Relaxed structures from a DFT study of the etch step *RuO + *Cl → RuOCl(g) (the Ru is an adatom, and takes Cl from the terrace) on Ru(10-10) with 1.1 Cl per nm² on its terrace

They can include metastable forms and reference structures, such as a clean host or a free molecule. Learned potentials proposed many of the starting structures, and made any amorphous part.

A slab (1 Cl, 1 O and 65 Ru atoms), relaxed in r2SCAN+rVV10 with the first 32 atoms held:
67
Lattice="10.788 0 0 -5.394 8.5036 0 0 0 22.5" pbc="T T F"
Ru 0 1.063 6
Ru 2.697 1.063 6
Ru 5.394 1.063 6
Ru 8.091 1.063 6
Ru -2.697 5.315 6
Ru 0 5.315 6
Ru 2.697 5.315 6
Ru 5.394 5.315 6
Ru -1.349 3.189 6.779
Ru 1.349 3.189 6.779
Ru 4.046 3.189 6.779
Ru 6.743 3.189 6.779
Ru -4.045 7.441 6.779
Ru -1.348 7.441 6.779
Ru 1.349 7.441 6.779
Ru 4.046 7.441 6.779
Ru 1.349 1.063 8.336
Ru 4.045 1.063 8.336
Ru 6.743 1.063 8.336
Ru 9.44 1.063 8.336
Ru -1.349 5.315 8.336
Ru 1.349 5.315 8.336
Ru 4.046 5.315 8.336
Ru 6.743 5.315 8.336
Ru 0 3.189 9.114
Ru 2.697 3.189 9.114
Ru 5.394 3.189 9.114
Ru 8.091 3.189 9.114
Ru -2.697 7.441 9.114
Ru 0 7.441 9.114
Ru 2.697 7.441 9.114
Ru 5.394 7.441 9.114
Ru -0.003 1.065 10.707
Ru 2.695 1.063 10.707
Ru 5.394 1.065 10.701
Ru 8.091 1.066 10.71
Ru -2.723 5.316 10.668
Ru -0.002 5.32 10.68
Ru 2.713 5.311 10.678
Ru 5.392 5.309 10.718
Ru -1.353 3.194 11.444
Ru 1.353 3.196 11.482
Ru 4.034 3.19 11.461
Ru 6.743 3.182 11.496
Ru -4.045 7.446 11.465
Ru -1.36 7.444 11.457
Ru 1.364 7.423 11.458
Ru 4.045 7.441 11.482
Ru -1.357 5.283 12.947
Ru 6.727 1.015 12.998
Ru 1.35 1.051 13.026
Ru 4.038 1.097 12.996
Ru 9.445 1.089 13.016
Ru 1.371 5.311 13.036
Ru 4.039 5.295 13.013
Ru 6.752 5.349 12.994
Ru 0.012 3.231 13.74
Ru 2.666 3.17 13.726
Ru 5.402 3.183 13.736
Ru 5.4 7.445 13.687
Ru 2.719 7.451 13.698
Ru 8.071 3.179 13.763
Ru -2.654 7.391 13.818
Ru 0.005 7.434 13.752
Ru -0.122 5.33 15.113
O -1.309 6.935 15.255
Cl 6.715 3.182 15.731

A slab (1 Cl, 1 O and 65 Ru atoms), relaxed in r2SCAN+rVV10 with the first 32 atoms held:
67
Lattice="10.788 0 0 -5.394 8.5036 0 0 0 22.5" pbc="T T F"
Ru 0 1.063 6
Ru 2.697 1.063 6
Ru 5.394 1.063 6
Ru 8.091 1.063 6
Ru -2.697 5.315 6
Ru 0 5.315 6
Ru 2.697 5.315 6
Ru 5.394 5.315 6
Ru -1.349 3.189 6.779
Ru 1.349 3.189 6.779
Ru 4.046 3.189 6.779
Ru 6.743 3.189 6.779
Ru -4.045 7.441 6.779
Ru -1.348 7.441 6.779
Ru 1.349 7.441 6.779
Ru 4.046 7.441 6.779
Ru 1.349 1.063 8.336
Ru 4.045 1.063 8.336
Ru 6.743 1.063 8.336
Ru 9.44 1.063 8.336
Ru -1.349 5.315 8.336
Ru 1.349 5.315 8.336
Ru 4.046 5.315 8.336
Ru 6.743 5.315 8.336
Ru 0 3.189 9.114
Ru 2.697 3.189 9.114
Ru 5.394 3.189 9.114
Ru 8.091 3.189 9.114
Ru -2.697 7.441 9.114
Ru 0 7.441 9.114
Ru 2.697 7.441 9.114
Ru 5.394 7.441 9.114
Ru 0.003 1.07 10.71
Ru 2.698 1.065 10.707
Ru 5.394 1.059 10.709
Ru 8.09 1.066 10.702
Ru -2.692 5.309 10.715
Ru -0.013 5.304 10.678
Ru 2.697 5.319 10.678
Ru 5.423 5.323 10.671
Ru 4.055 7.438 11.442
Ru -1.342 3.192 11.491
Ru 1.351 3.196 11.465
Ru 4.056 3.193 11.465
Ru 6.736 3.182 11.468
Ru -4.046 7.442 11.473
Ru -1.349 7.443 11.479
Ru 1.333 7.424 11.465
Ru 4.051 5.307 12.942
Ru 9.449 1.048 12.979
Ru 1.342 1.073 13.023
Ru 4.03 1.065 13.021
Ru 6.761 1.053 13.013
Ru -1.334 5.34 13.003
Ru 1.326 5.29 13.038
Ru 6.742 5.301 13.005
Ru 2.735 3.229 13.739
Ru 5.37 3.182 13.707
Ru 8.11 3.189 13.731
Ru -2.717 7.444 13.688
Ru -0.007 7.453 13.7
Ru -0.014 3.166 13.783
Ru 2.679 7.435 13.752
Ru 5.367 7.386 13.821
Ru 2.831 5.327 15.115
O 4.004 6.935 15.248
Cl -1.389 3.1 15.743

A slab (1 Cl, 1 O and 65 Ru atoms, net moment 0.1 μB), relaxed in r2SCAN+rVV10 with the first 32 atoms held:
67
Lattice="10.788 0 0 -5.394 8.5036 0 0 0 22.5" pbc="T T F"
Ru 0 1.063 6
Ru 2.697 1.063 6
Ru 5.394 1.063 6
Ru 8.091 1.063 6
Ru -2.697 5.315 6
Ru 0 5.315 6
Ru 2.697 5.315 6
Ru 5.394 5.315 6
Ru -1.349 3.189 6.779
Ru 1.349 3.189 6.779
Ru 4.046 3.189 6.779
Ru 6.743 3.189 6.779
Ru -4.045 7.441 6.779
Ru -1.348 7.441 6.779
Ru 1.349 7.441 6.779
Ru 4.046 7.441 6.779
Ru 1.349 1.063 8.336
Ru 4.045 1.063 8.336
Ru 6.743 1.063 8.336
Ru 9.44 1.063 8.336
Ru -1.349 5.315 8.336
Ru 1.349 5.315 8.336
Ru 4.046 5.315 8.336
Ru 6.743 5.315 8.336
Ru 0 3.189 9.114
Ru 2.697 3.189 9.114
Ru 5.394 3.189 9.114
Ru 8.091 3.189 9.114
Ru -2.697 7.441 9.114
Ru 0 7.441 9.114
Ru 2.697 7.441 9.114
Ru 5.394 7.441 9.114
Ru 0.002 1.068 10.704
Ru 2.697 1.064 10.705
Ru 5.396 1.06 10.706
Ru 8.09 1.066 10.701
Ru -2.694 5.309 10.713
Ru -0.012 5.307 10.678
Ru 2.696 5.318 10.68
Ru 5.42 5.321 10.671
Ru 4.053 7.437 11.443
Ru -1.342 3.193 11.489
Ru 1.347 3.197 11.467
Ru 4.054 3.193 11.472
Ru 6.736 3.184 11.471
Ru -4.043 7.442 11.466
Ru -1.346 7.444 11.476
Ru 1.335 7.425 11.461
Ru 4.054 5.306 12.948
Ru 9.45 1.048 12.971
Ru 1.339 1.066 13.014
Ru 4.037 1.063 13.015
Ru 6.756 1.052 13.006
Ru -1.331 5.34 12.996
Ru 1.338 5.3 13.039
Ru 6.743 5.311 12.999
Ru 2.723 3.201 13.723
Ru 5.366 3.185 13.716
Ru 8.109 3.192 13.732
Ru -2.715 7.439 13.692
Ru 0.001 7.45 13.707
Ru -0.015 3.166 13.773
Ru 2.685 7.448 13.763
Ru 5.379 7.396 13.826
Ru 2.87 5.337 15.123
O 4.009 7.023 15.252
Cl -1.385 3.108 15.745

A slab (1 Cl, 1 O and 65 Ru atoms), relaxed in r2SCAN+rVV10 with the first 32 atoms held:
67
Lattice="10.788 0 0 -5.394 8.5036 0 0 0 22.5" pbc="T T F"
Ru 0 1.063 6
Ru 2.697 1.063 6
Ru 5.394 1.063 6
Ru 8.091 1.063 6
Ru -2.697 5.315 6
Ru 0 5.315 6
Ru 2.697 5.315 6
Ru 5.394 5.315 6
Ru -1.349 3.189 6.779
Ru 1.349 3.189 6.779
Ru 4.046 3.189 6.779
Ru 6.743 3.189 6.779
Ru -4.045 7.441 6.779
Ru -1.348 7.441 6.779
Ru 1.349 7.441 6.779
Ru 4.046 7.441 6.779
Ru 1.349 1.063 8.336
Ru 4.045 1.063 8.336
Ru 6.743 1.063 8.336
Ru 9.44 1.063 8.336
Ru -1.349 5.315 8.336
Ru 1.349 5.315 8.336
Ru 4.046 5.315 8.336
Ru 6.743 5.315 8.336
Ru 0 3.189 9.114
Ru 2.697 3.189 9.114
Ru 5.394 3.189 9.114
Ru 8.091 3.189 9.114
Ru -2.697 7.441 9.114
Ru 0 7.441 9.114
Ru 2.697 7.441 9.114
Ru 5.394 7.441 9.114
Ru 8.093 1.05 10.709
Ru -0.002 1.059 10.708
Ru 2.693 1.061 10.705
Ru 5.395 1.057 10.7
Ru -2.725 5.324 10.672
Ru 0 5.32 10.678
Ru 2.711 5.318 10.677
Ru 5.39 5.328 10.717
Ru -1.36 3.198 11.45
Ru 1.355 3.193 11.475
Ru 4.042 3.186 11.467
Ru 6.741 3.181 11.476
Ru -4.038 7.443 11.461
Ru -1.358 7.443 11.465
Ru 1.355 7.424 11.454
Ru 4.044 7.442 11.499
Ru -1.356 5.301 12.945
Ru 1.345 1.031 13.021
Ru 6.736 1.016 13.014
Ru 4.034 1.076 13.003
Ru 9.454 1.094 12.999
Ru 1.375 5.329 13.039
Ru 4.033 5.29 13.001
Ru 6.745 5.342 13.007
Ru -0.005 3.239 13.726
Ru 2.689 3.166 13.707
Ru 5.394 3.183 13.67
Ru 8.082 3.182 13.69
Ru -2.634 7.389 13.831
Ru -0.011 7.435 13.764
Ru 5.389 7.447 13.751
Ru 2.729 7.457 13.772
Ru -0.117 5.305 15.113
O -1.295 6.919 15.278
Cl 4.071 7.441 15.746

A slab (1 Cl, 1 O and 65 Ru atoms, net moment 0.1 μB), relaxed in r2SCAN+rVV10 with the first 32 atoms held:
67
Lattice="10.788 0 0 -5.394 8.5036 0 0 0 22.5" pbc="T T F"
Ru 0 1.063 6
Ru 2.697 1.063 6
Ru 5.394 1.063 6
Ru 8.091 1.063 6
Ru -2.697 5.315 6
Ru 0 5.315 6
Ru 2.697 5.315 6
Ru 5.394 5.315 6
Ru -1.349 3.189 6.779
Ru 1.349 3.189 6.779
Ru 4.046 3.189 6.779
Ru 6.743 3.189 6.779
Ru -4.045 7.441 6.779
Ru -1.348 7.441 6.779
Ru 1.349 7.441 6.779
Ru 4.046 7.441 6.779
Ru 1.349 1.063 8.336
Ru 4.045 1.063 8.336
Ru 6.743 1.063 8.336
Ru 9.44 1.063 8.336
Ru -1.349 5.315 8.336
Ru 1.349 5.315 8.336
Ru 4.046 5.315 8.336
Ru 6.743 5.315 8.336
Ru 0 3.189 9.114
Ru 2.697 3.189 9.114
Ru 5.394 3.189 9.114
Ru 8.091 3.189 9.114
Ru -2.697 7.441 9.114
Ru 0 7.441 9.114
Ru 2.697 7.441 9.114
Ru 5.394 7.441 9.114
Ru -0.002 1.059 10.706
Ru 2.694 1.059 10.702
Ru 5.397 1.057 10.7
Ru 8.093 1.051 10.706
Ru -2.722 5.323 10.671
Ru 0.001 5.321 10.68
Ru 2.71 5.319 10.677
Ru 5.391 5.326 10.714
Ru -1.359 3.197 11.457
Ru 1.358 3.195 11.473
Ru 4.041 3.188 11.466
Ru 6.743 3.182 11.476
Ru -4.04 7.442 11.457
Ru -1.357 7.441 11.464
Ru 1.357 7.424 11.454
Ru 4.044 7.441 11.496
Ru 1.349 1.034 13.014
Ru 6.738 1.021 13.008
Ru 4.032 1.075 12.995
Ru 9.447 1.09 12.995
Ru -1.358 5.3 12.95
Ru 1.363 5.331 13.038
Ru 4.03 5.292 12.994
Ru 6.743 5.341 13.002
Ru 0 3.211 13.712
Ru 2.688 3.168 13.708
Ru 5.394 3.186 13.676
Ru 8.087 3.187 13.7
Ru -2.645 7.398 13.831
Ru -0.014 7.448 13.772
Ru 5.389 7.444 13.75
Ru 2.725 7.452 13.771
Ru -0.15 5.315 15.12
O -1.296 6.992 15.281
Cl 4.074 7.435 15.75

A slab (1 Cl, 1 O and 65 Ru atoms), relaxed in r2SCAN+rVV10 with the first 32 atoms held:
67
Lattice="10.788 0 0 -5.394 8.5036 0 0 0 22.5" pbc="T T F"
Ru 0 1.063 6
Ru 2.697 1.063 6
Ru 5.394 1.063 6
Ru 8.091 1.063 6
Ru -2.697 5.315 6
Ru 0 5.315 6
Ru 2.697 5.315 6
Ru 5.394 5.315 6
Ru -1.349 3.189 6.779
Ru 1.349 3.189 6.779
Ru 4.046 3.189 6.779
Ru 6.743 3.189 6.779
Ru -4.045 7.441 6.779
Ru -1.348 7.441 6.779
Ru 1.349 7.441 6.779
Ru 4.046 7.441 6.779
Ru 1.349 1.063 8.336
Ru 4.045 1.063 8.336
Ru 6.743 1.063 8.336
Ru 9.44 1.063 8.336
Ru -1.349 5.315 8.336
Ru 1.349 5.315 8.336
Ru 4.046 5.315 8.336
Ru 6.743 5.315 8.336
Ru 0 3.189 9.114
Ru 2.697 3.189 9.114
Ru 5.394 3.189 9.114
Ru 8.091 3.189 9.114
Ru -2.697 7.441 9.114
Ru 0 7.441 9.114
Ru 2.697 7.441 9.114
Ru 5.394 7.441 9.114
Ru -0.004 1.064 10.705
Ru 2.696 1.062 10.703
Ru 5.395 1.064 10.7
Ru 8.091 1.067 10.707
Ru -2.719 5.315 10.668
Ru -0.002 5.319 10.682
Ru 2.713 5.313 10.678
Ru 5.393 5.308 10.714
Ru -1.353 3.193 11.453
Ru 1.357 3.197 11.482
Ru 4.034 3.191 11.461
Ru 6.745 3.184 11.495
Ru -4.047 7.446 11.46
Ru -1.358 7.442 11.456
Ru 1.363 7.423 11.456
Ru 4.044 7.442 11.48
Ru 1.354 1.049 13.019
Ru 6.73 1.019 12.993
Ru 4.036 1.09 12.987
Ru 9.441 1.084 13.01
Ru -1.36 5.286 12.952
Ru 1.359 5.316 13.036
Ru 4.036 5.301 13.006
Ru 6.749 5.35 12.988
Ru 0.017 3.202 13.725
Ru 2.668 3.173 13.724
Ru 5.403 3.185 13.735
Ru 2.711 7.443 13.705
Ru 5.403 7.439 13.69
Ru 8.074 3.18 13.768
Ru -2.667 7.403 13.821
Ru 0.002 7.446 13.761
Ru -0.153 5.338 15.12
O -1.311 7.008 15.256
Cl 6.71 3.206 15.738

A molecule (1 Cl, 1 O and 1 Ru atoms, net moment 3 μB), relaxed in r2SCAN+rVV10:
3
pbc="F F F"
Ru 0.593 0.208 -0.043
O -0.321 1.526 -0.54
Cl -0.271 -1.734 0.583

A slab (1 Cl, 1 O and 65 Ru atoms, net moment 1 μB), relaxed in r2SCAN+rVV10 with the first 32 atoms held:
67
Lattice="10.788 0 0 -5.394 8.5036 0 0 0 22.5" pbc="T T F"
Ru 0 1.063 6
Ru 2.697 1.063 6
Ru 5.394 1.063 6
Ru 8.091 1.063 6
Ru -2.697 5.315 6
Ru 0 5.315 6
Ru 2.697 5.315 6
Ru 5.394 5.315 6
Ru -1.349 3.189 6.779
Ru 1.349 3.189 6.779
Ru 4.046 3.189 6.779
Ru 6.743 3.189 6.779
Ru -4.045 7.441 6.779
Ru -1.348 7.441 6.779
Ru 1.349 7.441 6.779
Ru 4.046 7.441 6.779
Ru 1.349 1.063 8.336
Ru 4.045 1.063 8.336
Ru 6.743 1.063 8.336
Ru 9.44 1.063 8.336
Ru -1.349 5.315 8.336
Ru 1.349 5.315 8.336
Ru 4.046 5.315 8.336
Ru 6.743 5.315 8.336
Ru 0 3.189 9.114
Ru 2.697 3.189 9.114
Ru 5.394 3.189 9.114
Ru 8.091 3.189 9.114
Ru -2.697 7.441 9.114
Ru 0 7.441 9.114
Ru 2.697 7.441 9.114
Ru 5.394 7.441 9.114
Ru -0.001 1.058 10.705
Ru 2.695 1.062 10.703
Ru 5.394 1.066 10.698
Ru 8.095 1.064 10.704
Ru -2.686 5.322 10.683
Ru -0.003 5.312 10.707
Ru 2.68 5.309 10.675
Ru 5.392 5.312 10.686
Ru -1.352 3.189 11.476
Ru 1.35 3.191 11.463
Ru 4.039 3.188 11.455
Ru 6.759 3.199 11.454
Ru -4.042 7.434 11.487
Ru -1.355 7.435 11.476
Ru 1.35 7.445 11.479
Ru 4.037 7.436 11.473
Ru 4.029 1.045 12.992
Ru 1.361 1.098 13.002
Ru 6.734 1.085 13.006
Ru 9.449 1.061 13.009
Ru -1.363 5.316 13.008
Ru 1.357 5.304 13.005
Ru 4.048 5.333 12.968
Ru 6.743 5.291 13.017
Ru 0.012 3.191 13.693
Ru 8.105 3.188 13.71
Ru 0.007 7.44 13.685
Ru 2.666 7.446 13.707
Ru 5.379 7.417 13.738
Ru -2.696 7.454 13.738
Ru 2.715 3.227 13.818
Ru 5.406 3.163 13.757
Ru 5.256 5.242 15.177
O 4.126 3.643 15.253
Cl -4.174 7.108 15.825

A slab (1 Cl, 1 O and 65 Ru atoms, net moment 1 μB), relaxed in r2SCAN+rVV10 with the first 32 atoms held:
67
Lattice="10.788 0 0 -5.394 8.5036 0 0 0 22.5" pbc="T T F"
Ru 0 1.063 6
Ru 2.697 1.063 6
Ru 5.394 1.063 6
Ru 8.091 1.063 6
Ru -2.697 5.315 6
Ru 0 5.315 6
Ru 2.697 5.315 6
Ru 5.394 5.315 6
Ru -1.349 3.189 6.779
Ru 1.349 3.189 6.779
Ru 4.046 3.189 6.779
Ru 6.743 3.189 6.779
Ru -4.045 7.441 6.779
Ru -1.348 7.441 6.779
Ru 1.349 7.441 6.779
Ru 4.046 7.441 6.779
Ru 1.349 1.063 8.336
Ru 4.045 1.063 8.336
Ru 6.743 1.063 8.336
Ru 9.44 1.063 8.336
Ru -1.349 5.315 8.336
Ru 1.349 5.315 8.336
Ru 4.046 5.315 8.336
Ru 6.743 5.315 8.336
Ru 0 3.189 9.114
Ru 2.697 3.189 9.114
Ru 5.394 3.189 9.114
Ru 8.091 3.189 9.114
Ru -2.697 7.441 9.114
Ru 0 7.441 9.114
Ru 2.697 7.441 9.114
Ru 5.394 7.441 9.114
Ru 0 1.06 10.698
Ru 2.701 1.062 10.704
Ru 5.393 1.068 10.705
Ru 8.089 1.064 10.703
Ru -2.686 5.307 10.683
Ru -0.002 5.317 10.707
Ru 2.68 5.321 10.675
Ru 5.392 5.317 10.686
Ru -1.355 3.194 11.476
Ru 1.35 3.185 11.479
Ru 4.037 3.193 11.473
Ru 6.746 3.196 11.487
Ru -4.029 7.43 11.454
Ru -1.352 7.44 11.476
Ru 1.35 7.439 11.463
Ru 4.039 7.442 11.455
Ru 1.339 1.04 13.006
Ru 6.755 1.028 13.002
Ru 4.055 1.065 13.009
Ru 9.424 1.08 12.992
Ru -1.363 5.314 13.008
Ru 1.356 5.326 13.005
Ru 4.048 5.297 12.968
Ru 6.743 5.338 13.017
Ru 0.007 3.189 13.685
Ru 2.666 3.184 13.707
Ru 5.38 3.212 13.739
Ru 8.092 3.176 13.737
Ru -2.683 7.442 13.71
Ru 0.012 7.439 13.694
Ru 2.714 7.402 13.818
Ru 5.406 7.466 13.758
Ru 5.255 5.387 15.177
O 4.126 6.988 15.253
Cl 6.615 3.523 15.825

A slab (1 Cl, 1 O and 65 Ru atoms), relaxed in r2SCAN+rVV10 with the first 32 atoms held:
67
Lattice="10.788 0 0 -5.394 8.5036 0 0 0 22.5" pbc="T T F"
Ru 0 1.063 6
Ru 2.697 1.063 6
Ru 5.394 1.063 6
Ru 8.091 1.063 6
Ru -2.697 5.315 6
Ru 0 5.315 6
Ru 2.697 5.315 6
Ru 5.394 5.315 6
Ru -1.349 3.189 6.779
Ru 1.349 3.189 6.779
Ru 4.046 3.189 6.779
Ru 6.743 3.189 6.779
Ru -4.045 7.441 6.779
Ru -1.348 7.441 6.779
Ru 1.349 7.441 6.779
Ru 4.046 7.441 6.779
Ru 1.349 1.063 8.336
Ru 4.045 1.063 8.336
Ru 6.743 1.063 8.336
Ru 9.44 1.063 8.336
Ru -1.349 5.315 8.336
Ru 1.349 5.315 8.336
Ru 4.046 5.315 8.336
Ru 6.743 5.315 8.336
Ru 0 3.189 9.114
Ru 2.697 3.189 9.114
Ru 5.394 3.189 9.114
Ru 8.091 3.189 9.114
Ru -2.697 7.441 9.114
Ru 0 7.441 9.114
Ru 2.697 7.441 9.114
Ru 5.394 7.441 9.114
Ru 0 1.063 10.705
Ru 2.693 1.061 10.706
Ru 5.398 1.061 10.705
Ru 8.09 1.063 10.705
Ru -2.698 5.316 10.708
Ru 0 5.316 10.708
Ru 2.68 5.314 10.665
Ru 5.41 5.313 10.665
Ru 4.045 3.186 11.45
Ru -1.349 3.186 11.475
Ru 1.339 3.182 11.457
Ru 6.751 3.182 11.458
Ru -4.047 7.446 11.492
Ru -1.349 7.442 11.483
Ru 1.35 7.447 11.492
Ru 4.045 7.444 11.462
Ru 4.046 5.317 12.842
Ru 1.356 1.074 13.029
Ru 4.046 1.058 12.999
Ru 6.735 1.074 13.029
Ru 9.439 1.07 12.995
Ru -1.348 5.309 13.016
Ru 1.319 5.305 13.008
Ru 6.772 5.304 13.008
Ru -0.003 3.173 13.697
Ru 8.094 3.172 13.698
Ru -2.671 7.461 13.698
Ru -0.026 7.46 13.698
Ru 2.702 3.268 13.813
Ru 5.389 3.267 13.812
Ru 2.71 7.368 13.767
Ru 5.38 7.369 13.766
Ru 4.047 5.275 15.209
O 4.046 3.335 15.311
Cl 4.047 7.543 15.857
